| Crystal | Symmetry | Theory | Remark | Enthalpy of mixing ΔH_mix from the P3m1 end members TiSi3O8 and TiSn3O8 [meV atom⁻¹] |
|---|---|---|---|---|
| TiSn2SiO8 | P3m1 | PBEsol | doubtful: the cell and its end members may not have kept one structure | 8.533 |
| SnTiSi2O8 | P3m1, trigonal | PBE+U | doubtful: the cell and its end members may not have kept one structure | 4.510 |